Task: estimate the HISS result for C at the B position (CB) in zincblende boron nitride (total spin moment of 1 μB in the 0 charge state and 0 μB in the -1 charge state) (remark: one charge is never the lowest (negative U); from an extrapolated curve; such barriers missed their lab check, and real ones can be far lower).
Answer: hole capture barrier E_b (classical, CCD, initial charge state q = -1) 1.17 eV

Q: What does DFT-HSE06 give for an interstitial H atom (H(i)) in aluminum arsenide (AlAs) (total spin moment of 1 μB in the 0 charge state and 0 μB in the -1 charge state) (remark: one charge is never the lowest (negative U); from an extrapolated curve; such barriers missed their lab check, and real ones can be far lower)?
A: The classical electron trapping barrier from configuration-coordinate potential energy curves, defect charge 0 before capture is 0.14 eV, the Marcus-theory energy barrier to electron capture, initial charge 0 is 0.24 eV, the hole capture barrier E_b (classical, CCD, initial charge state q = -1) is 0.01 eV and the ΔE_b for h⁺ capture (Marcus), initial charge state -1 is 0.03 eV.

Task: estimate the DFT-r2SCAN result for a vacancy of O in rutile GeO2 in P42/mnm (net spin 1 μB at charge +1 and 0 μB at charge 0) (remark: one charge is never the lowest (negative U); from an extrapolated curve; such barriers missed their lab check, and real ones can be far lower).
Answer: hole capture barrier E_b (classical, CCD, initial charge state q = 0) 0.02 eV

Q: What does HISS give for Hf at the Ga position (HfGa) in gallium phosphide (GaP) (total spin moment of 1 μB in the 0 charge state and 2 μB in the -1 charge state) (remark: such barriers missed their lab check, and real ones can be far lower)?
A: The classical electron trapping barrier from configuration-coordinate potential energy curves, defect charge 0 before capture is 0.01 eV and the Marcus-theory energy barrier to electron capture, initial charge 0 is 0.01 eV.

Task: estimate the HISS result for Mo at the Al position (MoAl) in aluminum nitride (AlN) (net magnetization 3 μB (q = 0), 4 μB (q = -1), metastable geometry for q = 0) (remark: such barriers missed their lab check, and real ones can be far lower).
Answer: classical electron trapping barrier from configuration-coordinate potential energy curves, defect charge 0 before capture 0.46 eV and Marcus-theory energy barrier to electron capture, initial charge 0 0.37 eV

Task: estimate the HISS result for Fe on Mg's site in MgO in Fm-3m (net spin 5 μB at charge +1 and 4 μB at charge 0) (remark: the carrier changes its orbital on the way; from an extrapolated curve; such barriers missed their lab check, and real ones can be far lower).
Answer: classical electron trapping barrier from configuration-coordinate potential energy curves, defect charge +1 before capture 2.01 eV

Q: What does HISS give for W on Hf's site next to interstitial H in HfZrO4 in Pc (net spin 2 μB at charge +1 and 1 μB at charge 0, in a metastable form at charge +1) (remark: a lower electronic state was found; one vibration describes it poorly; the host also self-traps holes; such barriers missed their lab check, and real ones can be far lower)?
A: The hole capture barrier E_b (classical, CCD, initial charge state q = 0) is 0.27 eV and the ΔE_b for h⁺ capture (Marcus), initial charge state 0 is 0.22 eV.

Q: What does HISS give for Si at the Y position (SiY) in cubic yttrium oxide in No. 206 (yttrium site having 6 oxygen neighbours, mean distance 2.28 Å, excess of spin-up over spin-down worth 0 μB at charge +1 and 1 μB at charge 0) (remark: one charge is never the lowest (negative U); the carrier changes its orbital on the way; from an extrapolated curve; such barriers missed their lab check, and real ones can be far lower)?
A: The classical electron trapping barrier from configuration-coordinate potential energy curves, defect charge +1 before capture is 0.03 eV.

Task: estimate the DFT-r2SCAN result for Mg on Si's site next to interstitial C in 4H-SiC in P63mc (on the quasi-cubic site of Si, net spin 1 μB at charge +1 and 0 μB at charge 0, in a metastable form at charge 0) (remark: it has rearranged away from the named sites; such barriers missed their lab check, and real ones can be far lower).
Answer: classical electron trapping barrier from configuration-coordinate potential energy curves, defect charge +1 before capture 1.27 eV, Marcus-theory energy barrier to electron capture, initial charge +1 0.44 eV and ΔE_b for h⁺ capture (Marcus), initial charge state 0 0.00 eV

Task: estimate the DFT-HSE06 result for Al at the Ti position (AlTi) in anatase titanium dioxide (total spin moment of 1 μB in the 0 charge state and 0 μB in the -1 charge state) (remark: the same atoms are lower as another defect; such barriers missed their lab check, and real ones can be far lower).
Answer: classical electron trapping barrier from configuration-coordinate potential energy curves, defect charge 0 before capture 0.30 eV

Q: What does DFT-r2SCAN give for a H–N defect pair (H(i)–N(O)) in IGZO (InGaZnO4) in No. 10 (cations ordered, O site, first shell of 2 Ga + 2 Zn with mean distance 2.03 Å, m_tot = 1 μB at q = +1 and 0 μB at q = 0, metastable (not lowest-energy) state at q = 0) (remark: one charge is never the lowest (negative U); the pair isn't bound at some charges; such barriers missed their lab check, and real ones can be far lower)?
A: The classical electron trapping barrier from configuration-coordinate potential energy curves, defect charge +1 before capture is 0.01 eV.

Task: estimate the DFT-HSE06 result for an Al vacancy (VAl) in theta-alumina (aluminum site having 4 oxygen neighbours, mean distance 1.77 Å, excess of spin-up over spin-down worth 3 μB at charge +2 and 2 μB at charge +1) (remark: the same atoms are lower as another defect; the spin is unsure; from an extrapolated curve; such barriers missed their lab check, and real ones can be far lower).
Answer: hole capture barrier E_b (classical, CCD, initial charge state q = +1) 0.30 eV and ΔE_b for h⁺ capture (Marcus), initial charge state +1 0.32 eV

Q: What does DD-r2SCAN give for Pd at the Zr position (PdZr) in monoclinic zirconia in No. 14 (total spin moment of 0 μB in the 0 charge state and 1 μB in the -1 charge state) (remark: the host also self-traps holes; such barriers missed their lab check, and real ones can be far lower)?
A: The hole capture barrier E_b (classical, CCD, initial charge state q = -1) is 0.44 eV and the ΔE_b for h⁺ capture (Marcus), initial charge state -1 is 0.33 eV.

Q: What does DFT-r2SCAN give for Ti on Si's site in Si2N2O in Cmc21 (net spin 1 μB at charge -1 and 2 μB at charge -2) (remark: one charge is never the lowest (negative U); the spin is unsure; one charge would lose its carrier to a band; such barriers missed their lab check, and real ones can be far lower)?
A: The classical electron trapping barrier from configuration-coordinate potential energy curves, defect charge -1 before capture is 0.33 eV.

Q: What does DFT-r2SCAN give for a vacancy–Mg defect pair (VO–MgHf) in m-hafnium oxide (O site in a shell of 3 Hf, mean radius 2.08 Å, charge states -1 and -2 with net moments of 1 μB and 0 μB respectively, the -2 state being metastable) (remark: such barriers missed their lab check, and real ones can be far lower)?
A: The classical electron trapping barrier from configuration-coordinate potential energy curves, defect charge -1 before capture is 0.11 eV and the Marcus-theory energy barrier to electron capture, initial charge -1 is 0.11 eV.

Q: What does DFT-HSE06 give for a vacancy–Mg defect pair (VIn–MgIn) in bixbyite indium oxide in No. 206 (In sites with 6 O ligands, mean bond length 2.18 Å, and 6 O ligands, mean bond length 2.19 Å, net spin moment 4 μB when the charge is +2 and 3 μB when it is +1) (remark: the same atoms are lower as another defect; from an extrapolated curve; such barriers missed their lab check, and real ones can be far lower)?
A: The classical electron trapping barrier from configuration-coordinate potential energy curves, defect charge +2 before capture is 0.27 eV and the Marcus-theory energy barrier to electron capture, initial charge +2 is 0.37 eV.

Task: estimate the DFT-r2SCAN result for an interstitial Ta atom (Ta(i)) in gallium nitride (GaN) (total spin moment of 0 μB in the +5 charge state and 1 μB in the +4 charge state) (remark: the same atoms are lower as another defect; an unsure charge correction; from an extrapolated curve; such barriers missed their lab check, and real ones can be far lower).
Answer: classical electron trapping barrier from configuration-coordinate potential energy curves, defect charge +5 before capture 0.85 eV

Q: What does DFT-r2SCAN give for a vacancy–B defect pair (VN–BSi) in β-silicon nitride in No. 176 (nitrogen site having 3 silicon neighbours, mean distance 1.73 Å, excess of spin-up over spin-down worth 0 μB at charge 0 and 1 μB at charge -1) (remark: one charge is never the lowest (negative U); from an extrapolated curve; such barriers missed their lab check, and real ones can be far lower)?
A: The classical electron trapping barrier from configuration-coordinate potential energy curves, defect charge 0 before capture is 0.00 eV.

Q: What does HISS give for a vacancy–Be defect pair (VO–BeGa) in β-gallium oxide in No. 12 (mean bond lengths 2.00 Å to the 6 O neighbours of the Ga site and 1.87 Å to the 3 Ga neighbours of the O site, net magnetization 1 μB at charge 0 and 0 μB at charge -1, metastable configuration of charge 0) (remark: one charge is never the lowest (negative U); the host also self-traps holes; such barriers missed their lab check, and real ones can be far lower)?
A: The hole capture barrier E_b (classical, CCD, initial charge state q = -1) is 0.66 eV and the ΔE_b for h⁺ capture (Marcus), initial charge state -1 is 0.38 eV.

Q: What does DFT-HSE06 give for Ti at the Ga position (TiGa) in gallium antimonide (GaSb) (total spin moment of 1 μB in the 0 charge state and 2 μB in the -1 charge state) (remark: from an extrapolated curve; such barriers missed their lab check, and real ones can be far lower)?
A: The hole capture barrier E_b (classical, CCD, initial charge state q = -1) is 0.86 eV.

Q: What does DD-r2SCAN give for the O self-interstitial (O(i)) in hexagonal lanthanum oxide (total spin moment of 1 μB in the +1 charge state and 0 μB in the 0 charge state) (remark: one charge is never the lowest (negative U); the host also self-traps holes; from an extrapolated curve; such barriers missed their lab check, and real ones can be far lower)?
A: The hole capture barrier E_b (classical, CCD, initial charge state q = 0) is 0.01 eV and the ΔE_b for h⁺ capture (Marcus), initial charge state 0 is 0.02 eV.

Task: estimate the DD-r2SCAN result for an O–Zr defect pair (O(i)–Zr(Si)) in alpha-quartz silica in No. 154 (total spin moment of 0 μB in the 0 charge state and 1 μB in the -1 charge state) (remark: a lower electronic state was found; such barriers missed their lab check, and real ones can be far lower).
Answer: classical electron trapping barrier from configuration-coordinate potential energy curves, defect charge 0 before capture 0.00 eV, Marcus-theory energy barrier to electron capture, initial charge 0 0.04 eV, hole capture barrier E_b (classical, CCD, initial charge state q = -1) 0.81 eV and ΔE_b for h⁺ capture (Marcus), initial charge state -1 0.04 eV

Task: estimate the DFT-r2SCAN result for a Sn–Pt defect pair (SnSi–PtSi) in silicon (Si) (total spin moment of 0 μB in the +2 charge state and 1 μB in the +1 charge state) (remark: one charge would lose its carrier to a band; from an extrapolated curve; such barriers missed their lab check, and real ones can be far lower).
Answer: classical electron trapping barrier from configuration-coordinate potential energy curves, defect charge +2 before capture 1.54 eV and Marcus-theory energy barrier to electron capture, initial charge +2 1.38 eV

Task: estimate the HISS result for La on Zr's site in ZrSiO4 in I41/amd (net spin 2 μB at charge +1 and 1 μB at charge 0) (remark: the carrier changes its orbital on the way; from an extrapolated curve; such barriers missed their lab check, and real ones can be far lower).
Answer: hole capture barrier E_b (classical, CCD, initial charge state q = 0) 0.11 eV and ΔE_b for h⁺ capture (Marcus), initial charge state 0 0.12 eV